Calculated properties

Formula  Symmetry  Case  Functional  Remark  Result  measured
SiO2  R-3  -  r2SCAN  with most of the surface rearranged  mean surface energy of the equilibrium shape 0.95 J/m²; share of the equilibrium shape on its main form of face 56 %; flatness of the equilibrium shape 1; elongation of the equilibrium shape 1.22; sphericity of the equilibrium shape 0.90; formation energy of a 5 nm particle -2.872 eV per atom  SiO2 (amorphous): mean surface energy = 0.259 J/m² (296 K, surface enthalpy, dried precipitated silica gel, heat of solution calorimetry)
RbPbBr3  Cmcm  -  r2SCAN+rVV10  -  bulk modulus 21 GPa  -
Th2CSe  R-3m  -  r2SCAN+rVV10  -  net magnetic moment 0.0 μB/atom  -
Mg2GaSbO6  R3  -  HSE06  -  calculated band gap 4.5 eV  -
TaNi4IrAuTe2  C2/m  (100) surface plane, spin-unpolarized  r2SCAN  -  surface energy 0.2 J/m2  -
Ca7MgZn8O16  P1  -  r2SCANh  -  volume 12 Å³/atom  -
ScAsO3  Pnma  -  HSE06  -  calculated least direct gap 3.76 eV; calculated band gap with spin-orbit coupling 3.27 eV  -
La2AlRhO6  P2_1/c  (21-1) surface plane  r2SCAN  -  surface energy 1.4 J/m2  -
KTi3Sn2Sb3  P6/mmm  -  r2SCAN+rVV10  -  density 5.66 g/cm³; energy above competing phases 81 meV/atom; cohesive energy 3.85 eV/atom; states at Fermi level 0.58 per eV per atom  -
KPt4CdB2  I-42m  -  PBEsol  -  volume 20 Å³/atom  -
BaMo3N6  P-62m  (11-21) surface  r2SCAN  perhaps lowered by a distortion  surface energy 0.5 J/m2  -
NaAcTeSe  R3m  -  r2SCAN+rVV10  -  net magnetic moment 0.0 μB/atom  -
HgCdIn4Se8  F-43m  temperature: 300, doping: 20  r2SCAN  -  ratio of the best axis's peak power factor with electrons at 300 K to the worst axis's at that doping 1.0; complexity factor with 10²⁰ holes per cm³ at 300 K 7.0; ratio of the best axis's peak power factor with holes at 300 K to the worst axis's at that doping 1.0  -
SrMgSbI  P3m1  -  r2SCAN  -  bulk modulus 31 GPa  -
cubic perovskite SrTaO3  -  -  r2SCAN+rVV10  -  net magnetic moment 0.0 μB/atom  -
Pd8Au7In3  Cmmm  -  r2SCAN+rVV10  -  density 14.46 g/cm³; energy above competing phases 5 meV/atom; cohesive energy 4.22 eV/atom; states at Fermi level 0.23 per eV per atom  -